compound	space group	system	method	remark	result	lab value
BaYInO4	Pca21	-	MPB, on r2SCAN with the gap of HSE06	-	minimum pitch between two waveguides at 450 nm 823 nm	-
MnOs3	P63/mmc	(10-11) surface	r²SCAN	-	work function Φ 4.56 eV	-
orthorhombic O₃SnSr	Pnma, No. 62	-	r2SCAN+rVV10	-	volumetric mass density 6.43 g/cm3; decomposition energy ΔE_d (compound minus competing phases) -53 meV atom⁻¹; atomization energy per atom 5.36 eV per atom	density = 6.434 g/cm³ (perovskite, from unit-cell volume)
SrV4O9	P4/n	-	r2SCAN+U	-	elastic shear modulus 40 GPa; modulus of elasticity 96 GPa	-
hexagonal Bi₂CoY₆	P-62m, No. 189	-	revTPSS	-	average volume per atom 27.2 A^3/atom	-
tetragonal Al₅Co₂Ho₃	P4/mbm, No. 127	-	r²SCAN	-	formation energy from the elements -0.51 eV per atom	-
hexagonal GaHfRu	P-62m, No. 189	-	r²SCAN	-	net spin moment 0.00 μB/atom	-
monoclinic C₂N₃Ti₈	C2/m, No. 12	-	r²SCAN	-	coherence length ξ of the defect-free superconductor calculated with the r2SCAN functional 1171 nm; r2SCAN London penetration depth λ_L in the clean limit 79 nm; electron–phonon coupling constant times mean square phonon energy in r2SCAN 626 meV²; ω_log 33.5 meV	-
Ti2AlSi3	Amm2	-	G₀W₀@r2SCAN	-	G0W0 electron lifetime at 2 eV 9.2 fs; G0W0 electron inelastic mean free path at 2 eV 2.3 nm; G0W0 electron inelastic mean free path at 5 eV 0.88 nm; hot-hole lifetime at 2 eV (G0W0) 8.6 fs; hot-hole inelastic mean free path λ_h at 2 eV from one-shot GW 4.2 nm	-
triclinic Lu₄O₁₂Zr₃(111) slab	P-1, No. 2	-	r²SCAN	-	ionization potential 6.34 eV	-
chalcopyrite As₂BeSi	-	temperature: 300, mass of: Si, mass: 72.6	Boltzmann equation in r2SCAN, with Si's mass set to 72.6	-	κ_l,avg (300 K, BTE, r2SCAN, mass of one element modified) 58.64 W/m-K; largest eigenvalue of κ_lat (r2SCAN, phonon BTE, T = 300 K, one element's mass altered) 59.18 W/m-K; lowest directional κ_L at 300 K (r2SCAN, phonon BTE, mass of one element altered) 57.57 W/m-K; ratio of κ_ph along the most conductive direction to that along the least conductive at 300 K with one element assigned a different mass (Boltzmann transport, r²SCAN meta-GGA) 1.03; isotopically pure average lattice thermal conductivity at 300 K (r2SCAN, BTE, one element's mass changed) 59.87 W/m-K; mean relative phonon linewidth at 300 K (BTE, r2SCAN, one element's mass changed) 0.25 %	-
cubic PdSeSn(201) slab	P2₁3, No. 198	-	r²SCAN	-	surface energy γ 0.84 J/m2	-
LiMnAsO4	Pnma	(101) surface	r2SCAN+U	may be polar	surface energy γ 1.28 J/m2	-
hexagonal MgPb₂	P6₃/mmc, No. 194	-	r2SCAN, intrinsic part, bands filled at 300 K	-	collinear spin Hall conductivity from r2SCAN with spins parallel to the spin current 3 ħ/e S/cm; r2SCAN SHC -138 ħ/e S/cm	-
stannite CuZn2InS4	I-42m	-	phonons at Γ and the response to a field (r2SCAN)	-	ε_static as supplied to AMSET 9.6; polar phonon effective energy ħω_eff 38 meV	-
LaLuAl4	R-3m	-	r2SCAN+rVV10	-	formation energy from the elements -0.53 eV per atom	-
orthorhombic O₂SrZn	Pnma, No. 62	-	r2SCAN, on the structure from HSE06	-	ε_∞ (r2SCAN) 3.88	-
tetragonal AuGdTe₂	P-42₁m, No. 113	-	HSE	-	computed band-gap energy 0.87 eV	-
monoclinic AgCa₂O₃	C2/m, No. 12	-	r²SCAN	-	volumetric mass density 4.85 g/cm3; decomposition energy ΔE_d (compound minus competing phases) 39 meV atom⁻¹; atomization energy per atom 4.78 eV per atom	-
rhombohedral Hf₅N₃Zn₂	R-3m, No. 166	-	r²SCAN	-	average volume per atom 14.7 A^3/atom	-
La2InTe	Cmcm	(010) surface	r²SCAN	-	surface energy γ 0.43 J/m2	-
orthorhombic Cd₃In₃Sc₂(112) slab	Pmmm, No. 47	-	r²SCAN	-	surface energy γ 0.91 J/m2	-
Zr3C2	R-3m	-	r2SCAN+rVV10	-	net spin moment 0.00 μB/atom	-
tetragonal Al₂GeN₄Zn	I-42m, No. 121	-	r²SCAN	-	formation energy from the elements -0.97 eV per atom	-